DFT results

Q: What does ωB97M-V/SMD//B3LYP-D4 give for HF2⁻ attack on a Si(OH)F2-OSiH3 cluster representing SiO2 with Si–O bond rupture in aqueous medium (no further explicit waters, etchant at 1 mol/L, associative path) (remark: this method missed its lab check; with so few waters the separated reactants lie too high, so the etchant seems too reactive)?
A: The ΔG of the reactant complex vs. separated reactants (25 °C) is -4.8 kJ/mol, the G(TS1) − G(separated reactants) for Si–F formation at 25 °C is 3.2 kJ/mol, the G_rel of the intermediate (adduct, 25 °C, separated reactants as reference) is -24.1 kJ/mol, the Gibbs free energy ΔG at 25 °C of the second transition state, in which the Si–O bond breaks and H is transferred, referenced to infinitely separated reactants is 22.9 kJ/mol and the product-complex free energy at 25 °C, referenced to the free reactants is -39.1 kJ/mol.

Q: What does DLPNO-CCSD(T)/CBS//B3LYP-D4 plus ωB97M-V/SMD solvation give for the aqueous cleavage of the B-N bond of B(OH)2-NHB(NH2)2 (a cluster model of boron nitride) by water (associative pathway in pure water, 3 extra explicit H2O) (remark: this method missed its lab check)?
A: The ΔG of the reactant complex vs. separated reactants (25 °C) is 25.5 kJ/mol, the Gibbs energy change from the separated reactants to the first intermediate (adduct) at 25 °C is 67.5 kJ/mol, the G(TS2, 3 H transfers) − G(separated reactants) at 25 °C is 101.3 kJ/mol, the ΔG(separated reactants → adduct Int2) at 25 °C is 16.1 kJ/mol, the ΔG(TS3, B–N cleavage) vs. separated reactants at 25 °C is 28.8 kJ/mol and the product-complex free energy at 25 °C, referenced to the free reactants is -2.6 kJ/mol.

Task: estimate the PBE0-D3(BJ)/SMD//B3LYP-D4 result for the aqueous cleavage of the Si-Si bond of SiH(SiH3)(OH)-SiH3 (a cluster model of silicon) by water (3 further explicit waters, in pure water, associative path) (remark: this method missed its lab check).
Answer: ΔG of the reactant complex vs. separated reactants (25 °C) 9.3 kJ/mol, Gibbs energy change from the separated reactants to the first intermediate (adduct) at 25 °C 89.2 kJ/mol, Gibbs free energy ΔG at 25 °C of the second transition state, in which the Si–Si bond breaks, referenced to infinitely separated reactants 100.6 kJ/mol, ΔG(IM2) relative to isolated reactants (bond cleaved, new group on central atom, T = 25 °C) 80.6 kJ/mol, G(TS3, H transfer) − G(isolated reactants) at 25 °C 84.6 kJ/mol and product-complex free energy at 25 °C, referenced to the free reactants -65.5 kJ/mol

Task: estimate the ωB97M-V/C-PCM//B3LYP-D4 result for peracetic acid-mediated oxidation of the Si–H bond of Si(GeH3)2F-H (a molecular model of SiGe) in water (3 additional explicit water molecules, 1 M etchant, stepwise oxidation) (remark: this method missed its lab check).
Answer: ΔG of the reactant complex vs. separated reactants (25 °C) 29.0 kJ/mol, Gibbs activation energy ΔG‡ of TS1 measured from the separate reactants (2 H transfers with formation of the Si-O bond, 25 °C) 49.8 kJ/mol, G_rel of the intermediate (adduct, 25 °C, separated reactants as reference) 52.0 kJ/mol, free energy of the second transition state (H–O bond forming, Si–H and O–O bonds breaking, hydrogen transfer) with respect to the isolated reactants at 25 °C 97.0 kJ/mol and product-complex free energy at 25 °C, referenced to the free reactants -416.0 kJ/mol

Q: What does ωB97M-V/C-PCM//B3LYP-D4 give for hydrolytic cleavage of the silicon–oxygen bond of the SiO2 model compound Si(OSiH3)2F-OSiH3 facilitated by aqueous NH3 (3 extra explicit H2O, [etchant] = 1 M, associative pathway) (remark: this method missed its lab check)?
A: The ΔG of the reactant complex vs. separated reactants (25 °C) is 34.3 kJ/mol, the ΔG‡(TS1) vs. separated reactants (Si–O formation + H transfer, 25 °C) is 56.3 kJ/mol, the Gibbs energy change from the separated reactants to the first intermediate (adduct) at 25 °C is 16.0 kJ/mol, the ΔG(separated reactants → adduct Int2) at 25 °C is 61.5 kJ/mol, the free energy of adduct intermediate IM3 with respect to the isolated reactants at 25 °C is 60.1 kJ/mol and the product-complex free energy at 25 °C, referenced to the free reactants is 21.3 kJ/mol.

Q: What does DLPNO-CCSD(T)/CBS//B3LYP-D4 plus ωB97M-V/SMD solvation give for the aqueous cleavage of the Si-N bond of Si(NHSiH3)2(NH2)-NH2 (a cluster model of silicon nitride) by water (3 further explicit waters, in pure water, associative path) (remark: this method missed its lab check)?
A: The ΔG of the reactant complex vs. separated reactants (25 °C) is 19.5 kJ/mol, the G(TS1) − G(separated reactants) for Si–O formation at 25 °C is 91.8 kJ/mol, the G_rel of the intermediate (adduct, 25 °C, separated reactants as reference) is -2.0 kJ/mol, the G_rel(TS2) at 25 °C (Si–N bond rupture, isolated reactants = 0) is 2.6 kJ/mol and the product-complex free energy at 25 °C, referenced to the free reactants is -32.4 kJ/mol.

Q: What does ωB97M-V/SMD//B3LYP-D4 give for Ge-N bond breaking by aqueous H3PO4 etchant on surface-oxidized Ge nitride (surface cluster model Ge(OH)3-NHGe(OH)3) (3 extra explicit H2O, [etchant] = 1 M, associative pathway) (remark: this method missed its lab check)?
A: The ΔG of the reactant complex vs. separated reactants (25 °C) is 12.6 kJ/mol, the G(TS1) − G(separated reactants) for Ge–O formation at 25 °C is 14.9 kJ/mol, the G_rel of the intermediate (adduct, 25 °C, separated reactants as reference) is -9.7 kJ/mol, the G_rel(TS2) at 25 °C (Ge–N bond rupture, isolated reactants = 0) is 5.8 kJ/mol and the product-complex free energy at 25 °C, referenced to the free reactants is -26.3 kJ/mol.

Q: What does DLPNO-CCSD(T)/CBS//B3LYP-D4 plus ωB97M-V/SMD solvation give for Si–N bond cleavage by F⁻ in the silicon nitride cluster model Si(NH2)2F-NHSiH3 in aqueous solution (no further explicit waters, etchant at 1 mol/L, associative path) (remark: this method missed its lab check; with so few waters the separated reactants lie too high, so the etchant seems too reactive)?
A: The ΔG of the reactant complex vs. separated reactants (25 °C) is -4.4 kJ/mol, the G(TS1) − G(separated reactants) for Si–F formation at 25 °C is 13.7 kJ/mol, the G_rel of the intermediate (adduct, 25 °C, separated reactants as reference) is -61.5 kJ/mol, the G_rel(TS2) at 25 °C (Si–N bond rupture, isolated reactants = 0) is 63.1 kJ/mol and the product-complex free energy at 25 °C, referenced to the free reactants is 34.2 kJ/mol.

Q: What does ωB97M-V/C-PCM//B3LYP-D4 give for the aqueous oxidation of the Si-Si bond of Si(SiH3)(PH2)(OH)-SiH3 (a cluster model of silicon with phosphorus) by HO2⁻ (3 additional explicit water molecules, 1 M etchant, stepwise oxidation) (remark: this method missed its lab check)?
A: The ΔG of the reactant complex vs. separated reactants (25 °C) is -19.7 kJ/mol, the G(TS1) − G(separated reactants) for Si–O formation at 25 °C is 12.9 kJ/mol, the G_rel of the intermediate (adduct, 25 °C, separated reactants as reference) is -13.5 kJ/mol, the ΔG(TS2) vs. separated reactants (Si–O formation, Si–Si and O–O scission, H transfer, 25 °C) is 11.1 kJ/mol and the product-complex free energy at 25 °C, referenced to the free reactants is -547.9 kJ/mol.

Q: What does ωB97M-V/SMD//B3LYP-D4 give for the aqueous cleavage of the Si-O bond of Si(CH=CH2)(OH)2-OSiH3 (a cluster model of a low-k film or a silane's monolayer) by H3PO4 (3 further explicit waters, etchant at 1 mol/L, associative path) (remark: this method missed its lab check)?
A: The ΔG of the reactant complex vs. separated reactants (25 °C) is 21.4 kJ/mol, the G(TS1) − G(separated reactants) for Si–O formation at 25 °C is 58.3 kJ/mol, the Gibbs energy change from the separated reactants to the first intermediate (adduct) at 25 °C is 54.3 kJ/mol, the relative Gibbs energy of TS2 (hydrogen transfer, 25 °C, separated reactants as zero) is 85.0 kJ/mol, the ΔG(separated reactants → adduct Int2) at 25 °C is 66.9 kJ/mol and the product-complex free energy at 25 °C, referenced to the free reactants is 22.8 kJ/mol.

Q: What does ωB97M-V/SMD//B3LYP-D4 give for the cleavage of the B–O bond in the borosilicate glass model cluster BF2-OSi(OH)3 by aqueous HF (3 extra explicit H2O, [etchant] = 1 M, associative pathway) (remark: this method missed its lab check)?
A: The ΔG of the reactant complex vs. separated reactants (25 °C) is 12.3 kJ/mol, the G_rel of the intermediate (adduct, 25 °C, separated reactants as reference) is -45.7 kJ/mol and the product-complex free energy at 25 °C, referenced to the free reactants is -37.4 kJ/mol.

Task: estimate the PBE0-D3(BJ)/SMD//B3LYP-D4 result for F⁻-assisted hydrolysis of the Si–N bond in the silicon nitride cluster model SiF3-NHSiH3 in aqueous solution (3 extra explicit H2O, [etchant] = 1 M, associative pathway) (remark: this method missed its lab check).
Answer: ΔG of the reactant complex vs. separated reactants (25 °C) 16.0 kJ/mol, G(TS1) − G(separated reactants) for Si–F formation at 25 °C 24.7 kJ/mol, Gibbs energy change from the separated reactants to the first intermediate (adduct) at 25 °C -29.3 kJ/mol, relative free energy of TS2 at 25 °C (Si-O bond formation, separated reactants taken as zero) 7.5 kJ/mol, ΔG(separated reactants → adduct Int2) at 25 °C 1.8 kJ/mol and G(TS3, 2 H transfers) − ΣG(isolated reactants) at 25 °C 8.9 kJ/mol

Q: What does ωB97M-V/SMD//B3LYP-D4 give for the aqueous reaction Zr(OH)3-OSi(OH)3 + F⁻ (Zr–O cleavage, Zr silicate cluster model) (1 M etchant, 3 more waters treated explicitly, bond from the metal to the incoming group forms first) (remark: this method missed its lab check; includes the metal's uptake of water; the metal may hold too few waters; forms with a further bridge, which can be much lower, were left out)?
A: The ΔG of the reactant complex vs. separated reactants (25 °C) is -40.2 kJ/mol, the G(TS1) − G(separated reactants) for Zr–F formation at 25 °C is 2.1 kJ/mol, the ΔG of the first intermediate (bond unbroken, new non-aqua ligand on the metal) vs. separated reactants at 25 °C is -62.1 kJ/mol, the G(TS2, 2 H transfers) − G(separated reactants) at 25 °C is -20.5 kJ/mol, the ΔG(IM2) relative to isolated reactants (bond unbroken, new metal-bound group other than H₂O, T = 25 °C) is -33.2 kJ/mol and the ΔG(TS3, Zr–O cleavage) vs. separated reactants at 25 °C is -11.4 kJ/mol.

Task: estimate the ωB97M-V/SMD//B3LYP-D4 result for the aqueous cleavage of the Hf-O bond of Hf(OH)3-OAl(OH)2(H2O) (a cluster model of doped or mixed HfO2) by water (3 further explicit waters, in pure water, hydrolysis) (remark: this method missed its lab check; includes the metal's uptake of water; the metal may hold too few waters; forms with a further bridge, which can be much lower, were left out).
Answer: ΔG of the reactant complex vs. separated reactants (25 °C) -83.6 kJ/mol, transition-state Gibbs energy with respect to the separated reactants (Hf–O scission, 25 °C) -19.2 kJ/mol and product-complex free energy at 25 °C, referenced to the free reactants -73.7 kJ/mol

Q: What does LC-ωPBE-D3(BJ)/SMD//B3LYP-D4 give for HF-assisted hydrolysis of the Si-F bond of SiH(SiH3)2-F (cluster model of halogen-etched Si) in water (reactants plus 3 explicit H2O, etchant conc. 1 M, direct non-adduct route) (remark: this method missed its lab check)?
A: The ΔG of the reactant complex vs. separated reactants (25 °C) is 27.9 kJ/mol, the ΔG(25 °C) for separated reactants → TS (Si–F cleavage with Si–O formation and 5 H transfers) is 62.9 kJ/mol and the product-complex free energy at 25 °C, referenced to the free reactants is 41.8 kJ/mol.

Q: What does LC-ωPBE-D3(BJ)/SMD//B3LYP-D4 give for the aqueous cleavage of the Si-C bond of Si(OH)3-CH2SiH3 (a cluster model of SiC or SiCO) by two HF (extra explicit H2O: 3, etchant: 1 mol/L, preassociated, mechanism: associative) (remark: this method missed its lab check)?
A: The ΔG of the reactant complex vs. separated reactants (25 °C) is 24.5 kJ/mol, the G(TS1) − G(separated reactants) for Si–F formation at 25 °C is 66.0 kJ/mol, the G_rel of the intermediate (adduct, 25 °C, separated reactants as reference) is 60.5 kJ/mol, the free energy of the second transition state (Si–C bond breaking and hydrogen transfer) relative to the isolated reactants at 25 °C is 168.6 kJ/mol and the product-complex free energy at 25 °C, referenced to the free reactants is -69.2 kJ/mol.

Task: estimate the r2SCAN-D4/SMD//B3LYP-D4 result for the aqueous cleavage of the Si-O bond of Si(CH2CH2CF3)(OH)2-OSiH3 (a cluster model of a low-k film or a silane's monolayer) by F⁻ (3 further explicit waters, etchant at 1 mol/L, associative path) (remark: this method missed its lab check).
Answer: ΔG of the reactant complex vs. separated reactants (25 °C) 10.6 kJ/mol, G(TS1) − G(separated reactants) for Si–F formation at 25 °C 41.7 kJ/mol, G_rel of the intermediate (adduct, 25 °C, separated reactants as reference) 38.1 kJ/mol, G_rel(TS2) at 25 °C (Si–O bond rupture, isolated reactants = 0) 57.5 kJ/mol and product-complex free energy at 25 °C, referenced to the free reactants 23.5 kJ/mol

Q: What does r2SCAN-D4/SMD//B3LYP-D4 give for the H2PO4⁻-assisted reaction Si(OH)3-OSiH3 + H2O (aq, Si-O cleavage, SiO2 cluster model) (3 extra explicit H2O, [etchant] = 1 M, associative pathway) (remark: this method missed its lab check)?
A: The ΔG of the reactant complex vs. separated reactants (25 °C) is 3.6 kJ/mol, the G(TS1) − G(separated reactants) for Si–O formation at 25 °C is 46.8 kJ/mol, the Gibbs energy change from the separated reactants to the first intermediate (adduct) at 25 °C is 38.2 kJ/mol, the relative Gibbs energy of TS2 (hydrogen transfer, 25 °C, separated reactants as zero) is 43.1 kJ/mol, the ΔG(separated reactants → adduct Int2) at 25 °C is 42.5 kJ/mol and the ΔG(TS3, Si–O cleavage + H transfer) vs. separated reactants at 25 °C is 48.7 kJ/mol.

Q: What does PBE0-D3(BJ)/SMD//B3LYP-D4 give for water attack on the SiN_x model cluster Si(NHSiH3)(OH)2-NHSiH3 in the aqueous phase with rupture of the Si–N bond (associative pathway in pure water, 3 extra explicit H2O) (remark: this method missed its lab check)?
A: The ΔG of the reactant complex vs. separated reactants (25 °C) is 8.0 kJ/mol, the Gibbs activation energy ΔG‡ of TS1 measured from the separate reactants (2 H transfers with formation of the Si-O bond, 25 °C) is 84.9 kJ/mol, the Gibbs energy change from the separated reactants to the first intermediate (adduct) at 25 °C is 85.1 kJ/mol, the relative Gibbs energy of TS2 (hydrogen transfer, 25 °C, separated reactants as zero) is 86.2 kJ/mol, the ΔG(separated reactants → adduct Int2) at 25 °C is 27.4 kJ/mol and the product-complex free energy at 25 °C, referenced to the free reactants is -17.1 kJ/mol.

Q: What does ωB97M-V/SMD//B3LYP-D4 give for HF2⁻-induced splitting of the Ge–N bond in the oxidized germanium nitride surface model Ge(OH)3-NHGe(OH)3 under aqueous conditions (3 extra explicit H2O, [etchant] = 1 M, associative pathway) (remark: this method missed its lab check)?
A: The ΔG of the reactant complex vs. separated reactants (25 °C) is 21.1 kJ/mol, the Gibbs energy change from the separated reactants to the first intermediate (adduct) at 25 °C is -2.9 kJ/mol, the relative Gibbs energy of TS2 (hydrogen transfer, 25 °C, separated reactants as zero) is 22.8 kJ/mol, the ΔG(separated reactants → adduct Int2) at 25 °C is -21.5 kJ/mol, the ΔG(TS3, Ge–N cleavage) vs. separated reactants at 25 °C is 6.1 kJ/mol and the product-complex free energy at 25 °C, referenced to the free reactants is -12.2 kJ/mol.

Q: What does PBE0-D3(BJ)/SMD//B3LYP-D4 give for aqueous-phase Si–N bond scission via acidic hydrolysis with H3O⁺ at the Si(OH)2-NH site of a Si(OH)2NH(SiH2NH) ring cluster representing silicon nitride (3 extra explicit H2O, [etchant] = 1 M, associative pathway) (remark: this method missed its lab check)?
A: The ΔG of the reactant complex vs. separated reactants (25 °C) is -4.7 kJ/mol, the G(TS1) − G(separated reactants) for Si–O formation at 25 °C is 9.0 kJ/mol, the Gibbs energy change from the separated reactants to the first intermediate (adduct) at 25 °C is -29.5 kJ/mol, the ΔG(separated reactants → adduct Int2) at 25 °C is -26.2 kJ/mol and the product-complex free energy at 25 °C, referenced to the free reactants is -109.5 kJ/mol.

Q: What does r2SCAN-D4/SMD//B3LYP-D4 give for the aqueous cleavage of the Si-O bond of Si(OH)3-OPO(OH)2 (a cluster model of phosphosilicate glass) by acid hydrolysis with H3O⁺ (3 further explicit waters, etchant at 1 mol/L, associative path) (remark: this method missed its lab check; probably too high, as the hydronium must stay beside the bond)?
A: The ΔG of the reactant complex vs. separated reactants (25 °C) is -0.3 kJ/mol, the Gibbs energy change from the separated reactants to the first intermediate (adduct) at 25 °C is 32.4 kJ/mol, the ΔG(separated reactants → adduct Int2) at 25 °C is 42.9 kJ/mol and the product-complex free energy at 25 °C, referenced to the free reactants is 4.8 kJ/mol.

Q: What does DLPNO-CCSD(T)/CBS//B3LYP-D4 plus ωB97M-V/SMD solvation give for Ge–Si bond cleavage in GeH(OH)2-SiH3 (a cluster model of SiGe) by HF in aqueous solution (3 extra explicit H2O, [etchant] = 1 M, associative pathway) (remark: this method missed its lab check)?
A: The ΔG of the reactant complex vs. separated reactants (25 °C) is 19.3 kJ/mol, the Gibbs energy change from the separated reactants to the first intermediate (adduct) at 25 °C is 75.0 kJ/mol, the G_rel(TS2) at 25 °C (Ge–Si bond rupture, isolated reactants = 0) is 173.2 kJ/mol, the ΔG(IM2) relative to isolated reactants (bond cleaved, new group on central atom, T = 25 °C) is 163.9 kJ/mol and the product-complex free energy at 25 °C, referenced to the free reactants is -12.8 kJ/mol.

Task: estimate the ωB97M-V/C-PCM//B3LYP-D4 result for the Si-N cleavage reaction in silicon nitride wet etching by aqueous H2PO4⁻ (model cluster Si(NHSiH3)2(OH)-NHSiH3) (3 extra explicit H2O, [etchant] = 1 M, associative pathway) (remark: this method missed its lab check).
Answer: ΔG of the reactant complex vs. separated reactants (25 °C) 11.4 kJ/mol, ΔG‡(TS1) vs. separated reactants (Si–O formation + H transfer, 25 °C) 55.2 kJ/mol, Gibbs energy change from the separated reactants to the first intermediate (adduct) at 25 °C 35.1 kJ/mol, ΔG(separated reactants → adduct Int2) at 25 °C 24.9 kJ/mol, G_rel(TS2) at 25 °C (Si–N bond rupture, isolated reactants = 0) 26.6 kJ/mol and product-complex free energy at 25 °C, referenced to the free reactants -27.6 kJ/mol

Task: estimate the LC-ωPBE-D3(BJ)/SMD//B3LYP-D4 result for the aqueous cleavage of the Si-N bond of SiH2(NH2)-NHSiH3 (a cluster model of hydrogen-rich nitride or polysilazane) by F⁻ (3 further explicit waters, etchant at 1 mol/L, associative path) (remark: this method missed its lab check).
Answer: ΔG of the reactant complex vs. separated reactants (25 °C) 25.4 kJ/mol, G(TS1) − G(separated reactants) for Si–F formation at 25 °C 51.0 kJ/mol, Gibbs energy change from the separated reactants to the first intermediate (adduct) at 25 °C 40.6 kJ/mol, relative Gibbs energy of TS2 (hydrogen transfer, 25 °C, separated reactants as zero) 49.8 kJ/mol, ΔG(separated reactants → adduct Int2) at 25 °C 33.2 kJ/mol and relative Gibbs energy of the third transition state (Si-O bond formation, 25 °C, separated reactants = 0) 76.6 kJ/mol

Task: estimate the PBE0-D3(BJ)/SMD//B3LYP-D4 result for hydrolytic cleavage of the silicon–oxygen bond of the SiO2 model compound Si(OSiH3)2(OH)-OSiH3 facilitated by aqueous H3PO4 (3 extra explicit H2O, [etchant] = 1 M, associative pathway) (remark: this method missed its lab check).
Answer: ΔG of the reactant complex vs. separated reactants (25 °C) 25.7 kJ/mol, G(TS1) − G(separated reactants) for Si–O formation at 25 °C 58.2 kJ/mol, G_rel of the intermediate (adduct, 25 °C, separated reactants as reference) 56.6 kJ/mol, free energy of the second transition state (Si–O bond breaking and 2 hydrogen transfers) with respect to the isolated reactants at 25 °C 67.0 kJ/mol and product-complex free energy at 25 °C, referenced to the free reactants 18.9 kJ/mol

Task: estimate the DLPNO-CCSD(T)/CBS//B3LYP-D4 plus ωB97M-V/SMD solvation result for Si-C cleavage by OH⁻(aq) in Si(OH)2F-CH2SiH3 (cluster model for SiC or SiCO) (3 extra explicit H2O, [etchant] = 1 M, associative pathway) (remark: this method missed its lab check).
Answer: ΔG of the reactant complex vs. separated reactants (25 °C) -20.8 kJ/mol, Gibbs activation energy ΔG‡ of TS1 measured from the separate reactants (2 H transfers with formation of the Si-O bond, 25 °C) 42.5 kJ/mol, G_rel of the intermediate (adduct, 25 °C, separated reactants as reference) 0.0 kJ/mol, free energy of the second transition state (Si–C bond breaking and hydrogen transfer) relative to the isolated reactants at 25 °C 95.5 kJ/mol and product-complex free energy at 25 °C, referenced to the free reactants -98.2 kJ/mol

Q: What does PBE0-D3(BJ)/SMD//B3LYP-D4 give for F⁻-assisted hydrolysis of the Ge–Si bond in Ge(SiH3)(OH)2-SiH3 (SiGe cluster model) in aqueous solution (3 extra explicit H2O, [etchant] = 1 M, associative pathway) (remark: this method missed its lab check)?
A: The ΔG of the reactant complex vs. separated reactants (25 °C) is 13.3 kJ/mol, the Gibbs activation energy ΔG‡ of TS1 measured from the separate reactants (3 H transfers with formation of the Ge-O bond, 25 °C) is 79.0 kJ/mol, the Gibbs energy change from the separated reactants to the first intermediate (adduct) at 25 °C is 74.8 kJ/mol, the G_rel(TS2) at 25 °C (Ge–Si bond rupture, isolated reactants = 0) is 127.9 kJ/mol, the ΔG(IM2) relative to isolated reactants (bond cleaved, new group on central atom, T = 25 °C) is 123.9 kJ/mol and the product-complex free energy at 25 °C, referenced to the free reactants is 1.8 kJ/mol.

Task: estimate the ωB97M-V/SMD//B3LYP-D4 result for the Si-C bond-breaking step in wet etching of low-k SiCOH (modeled by the SiF3-CH3 cluster) by HF in water (1 further explicit water, etchant at 1 mol/L, associative path) (remark: this method missed its lab check).
Answer: ΔG of the reactant complex vs. separated reactants (25 °C) 27.0 kJ/mol, G_rel of the intermediate (adduct, 25 °C, separated reactants as reference) 49.4 kJ/mol, Gibbs energy of the second transition state relative to the separated reactants (Si-O forms, Si-C breaks and H transfer, 25 °C) 145.9 kJ/mol and product-complex free energy at 25 °C, referenced to the free reactants -57.4 kJ/mol

Task: estimate the ωB97M-V/C-PCM//B3LYP-D4 result for Si–O bond cleavage in Si(OSiH3)(OH)2-OSiH3 (SiO2 cluster model) by HF with acetic acid in aqueous solution (extra explicit H2O: 3, etchant: 1 mol/L, preassociated, mechanism: associative) (remark: this method missed its lab check).
Answer: ΔG of the reactant complex vs. separated reactants (25 °C) 31.7 kJ/mol, G(TS1) − G(separated reactants) for Si–F formation at 25 °C 64.1 kJ/mol, Gibbs energy change from the separated reactants to the first intermediate (adduct) at 25 °C 44.4 kJ/mol, ΔG(separated reactants → adduct Int2) at 25 °C 38.1 kJ/mol and product-complex free energy at 25 °C, referenced to the free reactants 19.8 kJ/mol

Q: What does PBE0-D3(BJ)/SMD//B3LYP-D4 give for Ge–O bond cleavage in GeCl3-OGeH3 (a cluster model of GeO2) by H2O2 in aqueous solution with the reagent's O–O bond left intact (3 extra explicit H2O, [etchant] = 1 M, associative pathway) (remark: this method missed its lab check)?
A: The ΔG of the reactant complex vs. separated reactants (25 °C) is 29.8 kJ/mol, the G(TS1) − G(separated reactants) for Ge–O formation at 25 °C is 50.9 kJ/mol, the Gibbs energy change from the separated reactants to the first intermediate (adduct) at 25 °C is 32.8 kJ/mol, the relative Gibbs energy of TS2 (hydrogen transfer, 25 °C, separated reactants as zero) is 44.4 kJ/mol, the ΔG(separated reactants → adduct Int2) at 25 °C is 38.2 kJ/mol and the G(TS3, H transfer) − G(isolated reactants) at 25 °C is 44.8 kJ/mol.

Task: estimate the DLPNO-CCSD(T)/CBS//B3LYP-D4 plus ωB97M-V/SMD solvation result for the hydrolysis of the Si-Si bond in Si(OH)3-SiH3 (a cluster model of silicon) in aqueous solution (1 further explicit water, in pure water, associative path) (remark: this method missed its lab check).
Answer: ΔG of the reactant complex vs. separated reactants (25 °C) 13.9 kJ/mol, Gibbs energy change from the separated reactants to the first intermediate (adduct) at 25 °C 71.6 kJ/mol, free energy of the second transition state (Si–Si bond breaking with hydrogen transfer) with respect to the isolated reactants at 25 °C 128.6 kJ/mol, ΔG(IM2) relative to isolated reactants (bond cleaved, new group on central atom, T = 25 °C) 112.9 kJ/mol, G(TS3, 2 H transfers) − ΣG(isolated reactants) at 25 °C 121.5 kJ/mol and product-complex free energy at 25 °C, referenced to the free reactants -93.7 kJ/mol